DFT results

crystal  symmetry  case  functional  remark  result
Hf2Mn3Ir  R-3m  -  r²SCAN, with independent particles  -  k_film(365 nm) 2.90; 365 nm refractive index (RI) of the film 2.67
hafnium oxysulfide (HfOS)  P213  -  r²SCANh  without LO-TO splitting  top zone-centre optical mode 604 cm-1
LiNdCl4  I41/a  -  hybrid DFT (HSE06)  4f levels left out  calculated band-gap energy 6.0 eV
lutetium disilicide (LuSi2)  Cmcm  (061) face  DFT (r2SCAN)  -  WF 4.1 eV